When Bi2InSbTe3Se3 (space group Cm, No. 8) is calculated with PBE+D3(BJ), the alloy formation enthalpy from the Cm parent compounds Bi2InSbTe6 and Bi2InSbSe6 is 9.778 meV/atom.